Computed values

Q: What does HSEsol give for Fe₂RuGa₃ intermetallic (P4/mmm) (remark: doubtful: it relaxed to a cell whose proportions differ from the given one's by over 8%)?
A: The density of states within about 0.2 eV of the Fermi energy is 0.323 states/eV per atom, the spin polarization near the Fermi level is -30.36 % and the max. atomic spin moment m_s is 2.798 Bohr magnetons.